Computed values

compound  system  method  remark  Bader charge of Si (ground state) [e]  Bader charge of Si (with the core hole, counting its charge) [e]  range of the initial-state Si 2p3/2 shifts over the like atoms (highest less lowest) [eV]
clean (001)-oriented C54 TiSi₂ surface  surface Si atom (bonded to Si and 4 Ti, and to Zr of the adsorbate; level with the adsorbate-free surface's top heavy atom; one of 2 alike) beside reacted ZrCp(NMe2)3 (split into C9H17N2Zr (on Si and Ti) and C2H6N (on Ti)), coverage 0.64 per nm²  r2SCAN on r2SCAN+rVV10 geometries  the thin slab distorts; the surface is metastable, as it has a lower form; other products may be lower  -0.73  -1.16  0.07